[HSE] Ca₄Al₂Ge₂AsP [Pm], on the lattice of Sr4Al2Ge2AsP: computed minimum direct energy gap = 1.049 eV, median of the optical transition energies = 2.841 eV
[GGA-PBEsol] bismuth manganese trioxide [R3m]: total magnetic moment per atom = 0.8 μB/atom [experimental value: BiMnO3 (phase not stated): saturation moment per atom 0.72 μB (bulk, low temperature, per perovskite unit cell)]
[HSE] Na₂LiSbSe₄ [I4̄]: V/N = 28 A^3/atom
[BLYP] Fe₂CoMn₃ [P2/m]: total magnetic moment per atom = 0.0 μB/atom